Formula & Case & Method & Remark & Result \\
\hline
amorphous SiO2 with 4.1 OH per nm² & band of the umbrella of CH3 bonded to Si (2 modes per cell) at the reacting site after the step O-H* + SiMe3Cl → O-SiMe2Cl* + CH4, 1.5 nm² cell & r2SCAN+rVV10 & such values missed their lab check in r2SCAN+rVV10; one small patch, and a learned potential made the glass; the product may have lower forms & intensity-weighted mean harmonic frequency 1278 1/cm; harmonic band position after H → D exchange 1019 1/cm \\
clean Si(111)-2×2 with adatoms & band of the wag of SiH2 bonded to two Si (one mode per cell) at the reacting site after the step Si2H6(g) → Si2H5* + H* (at an adatom and the nearest rest atom (bare Si and bare Si)), 1.5 nm² cell & PBEsol & the product may have lower forms & ω_harm 645 1/cm \\
amorphous Si3N4 with 4.3 NH2 and 4.3 NH per nm² & band of the antisymmetric N-H stretch of hydrogen-bonded NH2 bonded to Si (one mode per cell), 1.2 nm² cell & PBEsol & such values missed their lab check in r2SCAN+rVV10; one small patch, and a learned potential made the glass & ω_harm 3539 1/cm \\